First-principles data

Q: What does PET-MAD-S 1.6 (machine-learned potential) give for ordered Sc0.5Al0.5N (space group P3m1)?
A: The κ_l,avg (300 K) is 64.75 W/(m·K), the κ_L (⊥ c, 300 K) is 70.63 W/(m·K), the phonon thermal conductivity along the c-axis at 300 K is 52.98 W/(m·K) and the average lattice thermal conductivity of the isotopically pure crystal at 300 K is 64.78 W/(m·K).

Q: What does rVV10 give for Zr3SeS (space group Cmcm)?
A: The E_form is -1.15 eV per atom.

Q: What does PBEsol give for Co5Ni (space group P4/mmm)?
A: The E_form is 0.01 eV per atom.

Task: estimate the r2SCAN result for La2Sc3In2N7 (space group R3m) (remark: without LO-TO splitting).
Answer: highest Γ-point phonon frequency 584 1/cm

Task: estimate the r2SCAN result for AgLu2AsSe2 (space group I-4m2).
Answer: lowest Γ-point phonon frequency excluding acoustic modes (imaginary reported as negative) 24.33 1/cm

Task: estimate the r2SCAN result for La4Ni4As2SbP (space group Imm2) (remark: doubtful: the cell and its end members may not have kept one structure).
Answer: mixing enthalpy with respect to P-6m2 La2Ni2AsP and P-6m2 La2Ni2AsSb -0.704 meV per atom

Q: What does BLYP give for MoNi5 (space group Cmmm)?
A: The mean density of states in a window of roughly ±0.2 eV centred on E_F is 0.886 states/eV per atom.

Q: What does PBEsol0 give for ordered Mg0.5Cd0.5O (space group R3m) (at a pressure of 2 GPa)?
A: The theoretical minimum direct band gap is 2.800 eV.

Q: What does MS0 give for Ba2OsO6 (space group P-3m1)?
A: The E_form is -2.02 eV per atom.

Task: estimate the PBEsol result for B2 RhAl (space group Pm-3m) (-1% biaxial strain in the (111) plane).
Answer: atomic volume 13.0 Å3/atom

Q: What does PBEsol give for ε-Ag3Sn (ε = +1.5% along [010], all other strain components zero)?
A: The mean density of states in a window of roughly ±0.2 eV centred on E_F is 0.260 states/eV per atom, the strain-induced change in total energy is 1.809 meV per atom and the uniaxial stress σ (positive in tension) is 1.956 GPa.

Task: estimate the r2SCAN result for CsCl-type AuMg (under biaxial strain of +2.25% in the (001) plane, other dimensions fixed).
Answer: mean nearest-neighbour distance 2.876 Å, minimum first-shell coordination distance d_min of Au 2.876 Å and longest Au–neighbour distance in the first coordination sphere 2.876 Å